Calculated properties

formula & symmetry & case & theory & result \\
\hline
MgSiN2 & P3m1 & (11-20) facet, 9.3 Å slab & DFT-r2SCAN & ionization energy 4.85 eV \\
Mg2H2O3 & P-3m1 & neutral H vacancy, 28-atom cell & rev-vdW-DF2 & net spin moment of the cell 1 μB; largest spin moment on one atom 0.500 μB \\